Computed values

| Compound | Case | Method | Remark | Shortest bond length N-H [Å] | Longest bond length N-H [Å] | Shortest bond length N-Si [Å] | Longest bond length N-Si [Å] | Shortest hydrogen-bond length from H to its acceptor (donated to N) [Å] |
|---|---|---|---|---|---|---|---|---|
| β-Si3N4(0001) slab terminated by 6.0 NH2 and 6.0 NH per square nanometer of surface | surface N atom (bonded to 2 H and 2 Si; donating 2 H bonds to N; 1.4 Å below the adsorbate-free surface's top heavy atom) beside intact adsorbed TiI4, areal coverage of 0.67 per square nanometer | r2SCAN+rVV10 | a bond of the surface opens | 1.04 | 1.05 | 1.82 | 1.84 | 1.92 |